First-principles data

triclinic ordered Ba2SiTe2.5Se1.5 (P1); r2SCAN+rVV10; density: 5.11 g cm⁻³; energy above the convex hull of competing phases: 7 meV/atom; atomization energy per atom: 4.24 eV/atom
tetragonal TmPt8 (I4/mmm); r²SCAN; density: 20.05 g cm⁻³; energy above the convex hull of competing phases: 14 meV/atom; DOS(E_F): 1.07 per eV per atom
orthorhombic CaNiGe2 (Cmcm); r²SCAN; density: 5.57 g cm⁻³; energy above the convex hull of competing phases: -12 meV/atom; atomization energy per atom: 4.19 eV/atom; DOS(E_F): 0.42 per eV per atom
ScIr2In (P4/mmm); r²SCAN; density: 13.69 g cm⁻³; energy above the convex hull of competing phases: -17 meV/atom; atomization energy per atom: 5.90 eV/atom; DOS(E_F): 0.19 per eV per atom
rhombohedral BiGeTe3 (R-3); r²SCAN; density: 6.17 g cm⁻³; energy above the convex hull of competing phases: -38 meV/atom; atomization energy per atom: 2.80 eV/atom
monoclinic Zr6Ni2N (C2/m); r²SCAN; density: 6.96 g cm⁻³; energy above the convex hull of competing phases: 11 meV/atom; atomization energy per atom: 6.02 eV/atom; DOS(E_F): 0.73 per eV per atom
orthorhombic CuHf6N4 (Cmcm); r²SCAN; density: 13.36 g cm⁻³; energy above the convex hull of competing phases: 11 meV/atom; atomization energy per atom: 7.10 eV/atom; DOS(E_F): 0.25 per eV per atom
monoclinic PbBi4S7 (C2/m); r²SCAN; density: 6.55 g cm⁻³; atomization energy per atom: 3.16 eV/atom; vs observed: PbBi4S7 (monoclinic): density = 6.74 g/cm³ (single crystal, calculated from lattice parameters, composition approximate)
hexagonal ScRh3Si2 (P6/mmm); r²SCAN; density: 7.42 g cm⁻³; energy above the convex hull of competing phases: 111 meV/atom; atomization energy per atom: 5.89 eV/atom; DOS(E_F): 0.28 per eV per atom
orthorhombic Y4CuTe (Pnma); r2SCAN+rVV10; density: 5.73 g cm⁻³; energy above the convex hull of competing phases: 32 meV/atom; atomization energy per atom: 4.59 eV/atom; DOS(E_F): 0.77 per eV per atom
monoclinic Cr3NiP4 (Pm); r²SCAN; density: 5.55 g cm⁻³; energy above the convex hull of competing phases: 54 meV/atom; atomization energy per atom: 4.08 eV/atom; DOS(E_F): 0.40 per eV per atom
rhombohedral TeSe2 (R-3m); r2SCAN+D4; density: 5.59 g cm⁻³; energy above the convex hull of competing phases: 24 meV/atom
FePd6 (R-3m); r²SCAN; density: 11.11 g cm⁻³; energy above the convex hull of competing phases: 92 meV/atom; atomization energy per atom: 4.20 eV/atom; DOS(E_F): 0.71 per eV per atom
CrAl7 (Fm-3m); revTPSS; density: 3.24 g cm⁻³; DOS(E_F): 0.49 per eV per atom; vs observed: CrAl7 (orthorhombic): density = 3.027 g/cm³ (X-ray)
gray tin (Sn), spin-restricted; r2SCAN+rVV10; density: 5.66 g cm⁻³; atomization energy per atom: 3.47 eV/atom; DOS(E_F): 0.013 per eV per atom; vs observed: Sn (diamond structure, Fd-3m): cohesive energy = 303 kJ/mol, or 3.14 eV per atom; Sn (grey, Fd-3m): density = 5.76 g/cm³ (298 K)
rhombohedral Sb4Se3 (R-3m); r2SCAN+D4; density: 5.98 g cm⁻³; energy above the convex hull of competing phases: 24 meV/atom; DOS(E_F): 0.02 per eV per atom
Bi2WO4(TeO3)2 (C2/c); r2SCAN+rVV10; density: 7.93 g cm⁻³; energy above the convex hull of competing phases: -10 meV/atom; atomization energy per atom: 4.73 eV/atom
rhombohedral Rb2TiTeO6 (R3); r²SCAN; density: 4.61 g cm⁻³; energy above the convex hull of competing phases: 9 meV/atom; atomization energy per atom: 4.62 eV/atom
brannerite-type ZnV2O6 (C2/m); r²SCAN; density: 4.36 g cm⁻³; energy above the convex hull of competing phases: 5 meV/atom; atomization energy per atom: 5.43 eV/atom; vs observed: ZnV2O6 (C2): density = 4350 kg/m³
cubic CaSnF6 (Fm-3m); r2SCAN+rVV10; density: 3.05 g cm⁻³; energy above the convex hull of competing phases: 15 meV/atom; atomization energy per atom: 4.71 eV/atom
cubic ordered SrHf0.75Ti0.25O3 (Im-3m); r2SCAN+rVV10; density: 7.00 g cm⁻³; energy above the convex hull of competing phases: 43 meV/atom; atomization energy per atom: 6.97 eV/atom
tetragonal Ti2SnO6 (P4_2/mnm); r²SCAN; density: 5.22 g cm⁻³; energy above the convex hull of competing phases: 39 meV/atom; atomization energy per atom: 6.08 eV/atom
Fe5Zn3 (Cmmm); r²SCAN; density: 7.94 g cm⁻³; energy above the convex hull of competing phases: 18 meV/atom; atomization energy per atom: 3.47 eV/atom; DOS(E_F): 0.44 per eV per atom
AsN (P213); r2SCAN+rVV10; density: 5.42 g cm⁻³; atomization energy per atom: 3.66 eV/atom
tetragonal CoPt4 (I4/mmm); r²SCAN; density: 19.18 g cm⁻³; energy above the convex hull of competing phases: 31 meV/atom; atomization energy per atom: 5.57 eV/atom; DOS(E_F): 1.04 per eV per atom
Ni3RhGe4 (P21/m); r²SCAN; density: 8.57 g cm⁻³; energy above the convex hull of competing phases: -2 meV/atom; atomization energy per atom: 4.71 eV/atom; DOS(E_F): 0.31 per eV per atom
tetragonal ZrTaN2 (P4/mmm); r²SCAN; density: 11.05 g cm⁻³; energy above the convex hull of competing phases: 220 meV/atom; atomization energy per atom: 7.24 eV/atom; DOS(E_F): 0.39 per eV per atom
rock-salt RbBr (Fm-3m); r2SCAN+rVV10; density: 3.42 g cm⁻³; energy above the convex hull of competing phases: -312 meV/atom; atomization energy per atom: 3.14 eV/atom; vs observed: density = 3.349 g/cm³ (single crystal, 300 K), cohesive energy = 141.6 kcal/mol (298 K)
trigonal Ta4CoC2 (P-3m1); r²SCAN; density: 14.07 g cm⁻³; energy above the convex hull of competing phases: 165 meV/atom; atomization energy per atom: 7.83 eV/atom; DOS(E_F): 0.34 per eV per atom
LiHf3As4 (P2/c); r²SCAN; density: 8.87 g cm⁻³; energy above the convex hull of competing phases: -9 meV/atom; atomization energy per atom: 5.09 eV/atom; DOS(E_F): 0.25 per eV per atom
cubic MoSBr (F-43m); r²SCAN; density: 5.48 g cm⁻³; energy above the convex hull of competing phases: -24 meV/atom; atomization energy per atom: 4.23 eV/atom
orthorhombic RuW17Se36 (Amm2), spin-restricted; HSE06+D3; density: 9.86 g cm⁻³